DFT results

With r2SCAN+rVV10, we obtain for the polar Pca2₁ phase of HfO₂ with 6.25 cat.% In and compensating vacancies on 1.56% of O sites (clamped to the polar phase's (111) plane at -2% biaxial strain, in its own lowest orientation, one quasi-random Hf30In2O63 cell) an ECN(In) of 6.2, an average bond length of In of 2.168 angstrom, an ECN(Hf) of 6.7, an average bond length of Hf of 2.116 angstrom, an ECN(O) of 3.4 and an average bond length of O of 2.117 angstrom.